Computed values

r2SCAN gives Y2Cu4InGa3 [P-4m2] a bulk modulus of 100 GPa.
r2SCAN predicts that Ti<sub>6</sub>GeN [R-3m] has a bulk modulus of 148 GPa.
r²SCAN+rVV10 predicts that BiPd<sub>2</sub>Ba [Pmmn] has a bulk modulus of 49 GPa.
r²SCAN+rVV10 gives rocksalt scandium monobismuthide a bulk modulus of 66 GPa.
r2SCAN predicts that SnMg<sub>2</sub>LaN [P4/mmm] has a bulk modulus of 78 GPa.
r2SCAN predicts that FeCu<sub>4</sub>S<sub>4</sub> [I-42m] has a bulk modulus of 85 GPa.
r2SCAN predicts that CuSi2P3 [Imm2] has a bulk modulus of 106 GPa.
r2SCAN gives In<sub>3</sub>TiZr<sub>12</sub> [P4/mmm] a bulk modulus of 99 GPa.